First-principles data

HSE06 hybrid DFT predicts that Sc₂SbS (Pnma) has a computed band gap of 0.00 eV.
the study of a defect (r2SCAN+rVV10, against HSE06's band edges) predicts that Bi on S's site in Cd5Se4S (P3m1) has a ΔHf of the defect at EF = E_VBM + Eg/2 in its most favorable growth limit of 1.35 eV.